First-principles data

Crystal, Space group, System, Functional, Remark, Result
Y₂Zn₁₇, R-3m, +2.4% biaxial strain in the (0001) plane, r²SCAN, doubtful: two programs disagree under PBEsol, real part of the complex refractive index at 589 nm 4.035
Zr₃Ru, Pm-3n, -, GGA-PBEsol, doubtful: two programs disagree under PBEsol, real part of the complex refractive index at 589 nm 3.740; k at 589 nm 4.859
CsSbN₂, Fd-3m, -, HSE, doubtful: two programs disagree under PBEsol, real part of the complex refractive index at 589 nm 2.289; k at 589 nm 0.057
Ti4Co3IrBi4, P-43m, -, GGA-PBEsol, doubtful: two programs disagree under PBEsol, real part of the complex refractive index at 589 nm 4.667